When one impact of a neutral 25 eV Ne atom on rearranged form of amorphous Si3N4 with NH2 and NH (incident along the normal, aimed at a point 0.1 Å from the highest Si atom, on a line that passes 0.60 Å from H 0.7 Å above the top and 0.66 Å from N at the top, slab at 0 K) is calculated with PBEsol on r2SCAN geometries (remark: not checked against measurements; a longer run might end differently; one trajectory, not a mean; a learned potential made the glass), the energy of the relaxed post-impact slab and all outgoing species at rest, relative to the initial slab plus the isolated projectile is 6.29 eV.